Calculations on a shorted MIM capacitor with a wurtzite Al0.67Sc0.33N(0001) dielectric and Pt(111) electrodes (8 cation planes thick, ordered alloy with zigzag chains of the rarer cation, fcc Pt strained to fit the film, single domain, with In in place of all the outermost cations at its top interface) with r²SCAN+rVV10 (remark: not checked against measurements; a band edge is near the Fermi level in r2SCAN+rVV10, so carriers may spill into the film; an interface reacted) yield a ferroelectric modulation of the two-interface mean electron barrier (P↑ minus P↓) of 0.40 eV.
Calculations on a shorted metal-ferroelectric-metal structure of Pca2_1 ZrO2(001) with Mo(110) as top and bottom electrodes (8 cation planes thick, bcc Mo strained to fit the film, abrupt single-domain model, polarization counted from cubic fluorite, with 1/2 H added for each outermost cation at its top interface) with RPBE on r²SCAN+rVV10 geometries (remark: not checked against measurements) yield a ferroelectric modulation of the two-interface mean electron barrier (P↑ minus P↓) of -0.10 eV and a Eup − E_down per unit area of -0.12 J/m^2.
Calculations on a shorted metal-ferroelectric-metal structure of Pca2_1 HfO2(111) with Ru(0001) as top and bottom electrodes (6 cation planes thick, hcp Ru strained to fit the film, abrupt single-domain model, polarization counted from cubic fluorite, with 1/2 O removed and 1/2 F added for each outermost cation at its top interface) with LDA on r²SCAN+rVV10 geometries (remark: not checked against measurements) yield a ferroelectric modulation of the two-interface mean electron barrier (P↑ minus P↓) of 0.04 eV and a Eup − E_down per unit area of -0.10 J/m^2.
Calculations on (0001)-oriented wurtzite Al0.67Sc0.33N between short-circuited titanium-terminated TiN(111) electrodes (8 cation planes thick, ordered alloy with zigzag chains of the rarer cation, rock-salt TiN strained to fit the film, single domain, with Ga in place of all the outermost cations at its top interface) with LDA on r²SCAN+rVV10 geometries (remark: not checked against measurements; the electrode is strained by up to 5.6%; an interface reacted; carriers spilled into the film in r2SCAN+rVV10, so barriers and fields reflect a pinned band edge, not the interface) yield a ferroelectric modulation of the two-interface mean electron barrier (P↑ minus P↓) of -0.07 eV.
Calculations on a shorted metal-ferroelectric-metal structure of Pca2_1 HfO2(001) with W(110) as top and bottom electrodes (8 cation planes thick, bcc W strained to fit the film, abrupt single-domain model, polarization counted from cubic fluorite, with 1/2 O removed and 1/2 N added for each outermost cation at its top interface) with r²SCAN+rVV10 (remark: not checked against measurements) yield a ferroelectric modulation of the two-interface mean electron barrier (P↑ minus P↓) of -0.52 eV, a Eup − E_down per unit area of 0.14 J/m^2 and a top-electrode voltage needed to cancel the built-in energy bias between the two polarities, to first order of -0.13 V.
Calculations on a shorted MIM capacitor with a wurtzite Al0.67Sc0.33N(0001) dielectric and Mo(110) electrodes (8 cation planes thick, ordered alloy with zigzag chains of the rarer cation, bcc Mo strained to fit the film, abrupt single-domain model, with 1/3 N removed and 1/3 O added for each outermost cation at its top interface) with r²SCAN+rVV10 (remark: not checked against measurements) yield a ferroelectric modulation of the two-interface mean electron barrier (P↑ minus P↓) of -0.31 eV, a Eup − E_down per unit area of -0.23 J/m^2 and a top-electrode voltage needed to cancel the built-in energy bias between the two polarities, to first order of 0.11 V.
With RPBE on r²SCAN+rVV10 geometries, we obtain for a shorted capacitor of polar (Pca21) Hf0.5Zr0.5O2 (001) on Ti-ended TiN(111) and under Mo(110) (8 cation planes thick, ordered alloy, rock-salt TiN and bcc Mo strained to fit the film, abrupt single-domain model, polarization counted from cubic fluorite) (remark: not checked against measurements) a ferroelectric modulation of the two-interface mean electron barrier (P↑ minus P↓) of 0.36 eV and a Eup − E_down per unit area of -0.64 J/m^2.
Calculations on the short-circuited RuO2(100)/Pca2_1-Hf0.5Zr0.5O2(001)/RuO2(100) heterostructure with each electrode terminated by its O plane (8 cation planes thick, ordered alloy, rutile RuO2 strained to fit the film, abrupt single-domain model, polarization counted from cubic fluorite, with 1 O added for each outermost cation at its top interface) with r²SCAN+rVV10 (remark: not checked against measurements; carriers spilled into the film in r2SCAN+rVV10, so barriers and fields reflect a pinned band edge, not the interface; sensitive to spin) yield a ferroelectric modulation of the two-interface mean electron barrier (P↑ minus P↓) of 1.40 eV.